First-principles data

tetragonal EuZn$_2$Ge$_2$ (space group P4/nmm), ε$_{biax}$ = +3% in the (110) plane by PBEsol (remark: doubtful) -> density of states within about 0.2 eV of the Fermi energy 0.463 states/eV per atom, spin polarization near the Fermi level 55.73 %
orthorhombic KYCuO$_3$ (space group Imm2) by PBE -> density of states within about 0.2 eV of the Fermi energy 0.167 states/eV per atom
rhombohedral Co$_3$NiSi$_4$ (space group R3), at a pressure of 4 GPa by PBE -> density of states within about 0.2 eV of the Fermi energy 0.402 states/eV per atom
ThCr2Si2-type LaPd$_2$As$_2$ by r²SCAN -> density of states within about 0.2 eV of the Fermi energy 0.300 states/eV per atom
Sn5C3 (space group P-43m) by PBE+SOC -> density of states within about 0.2 eV of the Fermi energy 0.228 states/eV per atom
orthorhombic Ti$_2$NbN$_3$ (space group Immm) by PBEsol -> density of states within about 0.2 eV of the Fermi energy 0.420 states/eV per atom
tetragonal SrCaTa$_2$O$_6$ (space group I$\bar{4}$2m), ε$_{biax}$ = +3% in the (110) plane by r²SCAN -> density of states within about 0.2 eV of the Fermi energy 0.275 states/eV per atom, elastic strain energy 30.45 meV/atom, ⟨σ$_∥$⟩ (tension positive) 11.94 GPa
trigonal V$_2$HfCN$_2$ (space group P3m1) by TPSS -> density of states within about 0.2 eV of the Fermi energy 0.581 states/eV per atom